DFT results

crystal  symmetry  system  theory  remark  result
a-InGaZnO4 model prepared by cooling at 3 K/ps  -  In atom (bonded to 5 O; to 6 O without the defect; 2.06 Å from the defect) at an O vacancy (charge 0; the missing O was bonded to 3 In; nearest metals In at 1.7 Å, In at 2.1 Å, In at 2.4 Å, Ga at 2.9 Å and Ga at 3.5 Å)  HSE06 on r2SCAN geometries  such values missed their lab check, which had only other elements; a learned potential made the glass  QCC C_Q for In-115 -118 MHz
β-Ga2O3  C2/m  interstitial F  r2SCAN with HSE06 band edges  a lower state may be missing; the guest may have taken a host atom's site; a charge may not be stable; the carriers may be the host's own  highest stable charge state 3 e
NiSi  Pnma  suspended 0.64 nm diameter [100]-oriented nanowire, modeled as a periodic Ni7Si7 cell of 14 atoms  PBEsol on rescaled r2SCAN geometries  partly reconstructed from the ideal cut; functionals differ widely on its moments  density of states at the Fermi level 0.974 states/(eV atom)
clean Ru(0001)  -  reaction Hf(OtBu)4 → Hf(OtBu)3* + OtBu* (Hf(OtBu)4 = tetrakis(tert-butoxo)hafnium) at a full inhibitor layer of (dimethylamino)trimethylsilane (bound by SiMe3(NMe2) → SiC5H14N* + ½ H2; 1.9 per nm²), 1.57 nm² periodic slab, gas held at 10 Pa  transition-state theory on optB88-vdW//r2SCAN+rVV10  not checked against measurements; from a constrained structure, not a true saddle; the final products' energy is unknown; the inhibitors move aside, over an unknown barrier; with estimated vibrations  log10 of the site-normalised net rate (s⁻¹) at 150 °C, parallel reactions not considered -29.8; log10 of the site-normalised net rate (s⁻¹) at 250 °C, parallel reactions not considered -25.2; log10 of the site-normalised net rate (s⁻¹) at 350 °C, parallel reactions not considered -21.9
(2×2) phase of fcc-site O on Ir(111) at 1/4 ML coverage  -  Cl atom (bonded to Ti, and to Ir of the surface; one of 2 alike) of intact adsorbed TiCl4, adsorbate coverage of 0.98 per nm²  r2SCAN+rVV10  -  bond distance R(Cl–Ti) 2.46 angstrom; d(Cl–Ir_surf) 2.40 angstrom; height z (z = 0 at the top heavy atom of the adsorbate-free surface) 1.2 angstrom
sinoite (Si2N2O)  -  boron–vacancy defect pair (B_Si–V_O), charge 0, spin 1/2, about C1 symmetry, nucleus: N with 3 Si at 1.72 to 1.73 Å, 1.73 Å from the atom with the most spin  r2SCAN on HSE06 geometries  in a test radical the isotropic part was over 25% off the all-electron value  a_iso(¹⁴N) 24.5 MHz; dipolar hyperfine coupling T of ¹⁴N (A∥ = A_iso + 2T) 3.58 MHz
hydroxylated m-ZrO2(-111) surface (4.5 bridging OH/nm²)  -  reaction OH* + aniline → NHPh* + H2O, supercell area of 1.33 nm²  rev-vdW-DF2//r2SCAN+rVV10  r2SCAN+rVV10 missed its lab check on barriers  transition-state energy referenced to the reactants at infinite separation -0.97 eV
amorphous indium gallium zinc oxide with an atomic ratio of In:Ga:Zn = 4:2:3  -  O atom (bonded to 1 In, 1 Ga and 2 Zn; 2.91 Å from the defect) at an O vacancy (charge 0; the missing O was bonded to 3 In; nearest metals In at 1.6 Å, In at 2.0 Å, In at 2.2 Å, Ga at 3.0 Å and Zn at 3.2 Å)  HSE06 on r2SCAN geometries  such values missed their lab check; a learned potential made the glass  ¹⁷O quadrupolar coupling constant C_Q 3.11 MHz
Ni  Fm-3m  interstitial O, ferromagnetic, most stable site, O next to 6 Ni, O taken from H2O with release of H2  RPBE  this method missed its lab check on heats of solution  E_sol (no ZPE) 3.23 eV; zero-point-corrected energy of solution ΔE_sol 3.01 eV
gas-phase reaction BH2(NiPr2) → BH2 + NiPr2  -  -  PBE0-D3(BJ)  not checked against measurements  bond strength as the dissociation enthalpy at T = 298 K 533.3 kJ mol⁻¹; ΔS(298 K, 1 bar) for the reaction 185 J/(mol K)
4H-SiC  P63mc  interstitial B, 4H polytype, charge +2, spin 1/2, about C3v symmetry, nucleus: Si with 4 C at 1.87 to 2.02 Å, 3.67 Å from the atom with the most spin, mean of 3 alike  PBEsol on HSE06 geometries  the isotropic part lacks core polarization  isotropic ²⁹Si hyperfine parameter A_iso -24.1 MHz; A_dip(²⁹Si) (A∥ = A_iso + 2A_dip) -2.37 MHz
hydroxylated monoclinic HfO2(-111), with 2.3 terminal OH and 2.3 bridging OH per nm²  -  band of the bend of OH bonded to Hf (one mode per cell) at the reacting site before the step O-H* + Hf(OMe)4 → O-Hf(OMe)3* + MeOH, 1.3 nm² cell  r2SCAN+rVV10  -  relative contribution of the named vibration to the band 78 %
the gas-phase dissociation AlH(OH)2 → Al(OH)2 + H  -  -  PBE0-D3(BJ)//ωB97X-D3(BJ)  not checked against measurements  energy required to break the bond at T = 0 K 3.44 eV
fcc Rh  -  copper–vacancy pair moving on the rhodium sublattice, path: the lowest for long-range travel  GGA-PBEsol  a rival form or path lies close; this method missed its lab check  lowest eigenvalue of the saddle-point elastic dipole tensor relative to the orientation-averaged ground state (positive for lattice expansion) -0.6 eV; ΔP2 (ΔP1 ≤ ΔP2 ≤ ΔP3), principal values of the saddle-point elastic dipole minus the orientation-averaged ground-state dipole, positive = expansive 0.2 eV; max. principal value of the migration dipole tensor, transition state minus orientational average of the ground state (> 0 for expansion) 11.2 eV
decomposition of surface-bound CH3O to surface-bound HCHO and hydrogen adatom on Cu(111)  -  -  harmonic transition-state theory on RPBE//rev-vdW-DF2  -  log10 of the forward rate coefficient in s⁻¹ at 200 °C 2.0; log10 of the forward rate coefficient in s⁻¹ at 300 °C 4.0; log10 of the forward rate coefficient in s⁻¹ at 400 °C 5.5; log10 kb (s⁻¹ per site, unit coverages) at 300 °C 11.8
amorphous Si36O75H6 cell representing SiO2 with one OH per six silicon atoms  -  one HCl molecule, single-cell bottleneck in a ring containing 10 silicon and 10 oxygen atoms, center-to-nearest-atom distance 2.24 Å in the pristine glass, closest approach 2.12 Å between H and O  transition-state theory on r2SCAN+rVV10  not checked against measurements; the glass is a bond-switching model; uncertain by an order of magnitude or more; a real film may be far more permeable  log10 permeability coefficient (mol m⁻¹ s⁻¹ Pa⁻¹) for that cell at 200 °C, dilute gas -20.6; log10 permeability coefficient (mol m⁻¹ s⁻¹ Pa⁻¹) for that cell at 400 °C, dilute gas -18.9